Calculated properties

Q: What does HSE03 give for tetragonal ordered BaS0.25Se0.75 (P4/mmm) (remark: without LO-TO splitting)?
A: The top zone-centre optical mode is 194 cm^-1.